When tetragonal SrMgS2 (P4/mmm) is calculated with r2SCAN+D4, the electron effective mass is 0.23 electron masses.
When orthorhombic KGaO2 (Pna2_1) is calculated with DFT-LDA, the electron effective mass is 0.38 electron masses.
We ran HLE17 on orthorhombic InAl2NP2 (Imm2) and found that its electron effective mass is 0.19 electron masses.
We ran DFT (r2SCAN) on monoclinic ordered Ta0.25Nb0.75N (Cm) and found that its electron effective mass is 0.50 electron masses.
We ran DFT (PBEsol) on tetragonal ordered CaSe0.8Te0.2 (I4/m) (remark: doubtful) and found that its electron effective mass is 0.37 electron masses.
When SrMg2S3 (P-3m1) is calculated with DFT-LDA, the electron effective mass is 0.46 electron masses.
We ran DFT (PBEsol) on Cs5RbCl2Br4 (C2/m) and found that its electron effective mass is 0.38 electron masses.
When tetragonal Al2SiSe (I-42d) is calculated with DFT (PBEsol), the electron effective mass is 0.35 electron masses.